Simulation summary

## orthorhombic SnPO4F [Pnma]
DFT-r2SCAN results
one-dimensional rms displacement of Sn atoms at 298 K: 0.070 Å
one-dimensional rms displacement of P atoms at 298 K: 0.073 Å
one-dimensional rms displacement of O atoms at 298 K: 0.109 Å
one-dimensional rms displacement of F atoms at 298 K: 0.107 Å

## trigonal C7H3N2NaO6 [P3121]
r2SCAN+rVV10 results
one-dimensional rms displacement of Na atoms at 298 K: 0.129 Å
one-dimensional rms displacement of C atoms at 298 K: 0.132 Å
one-dimensional rms displacement of O atoms at 298 K: 0.192 Å
one-dimensional rms displacement of N atoms at 298 K: 0.164 Å
one-dimensional rms displacement of H atoms at 298 K: 0.204 Å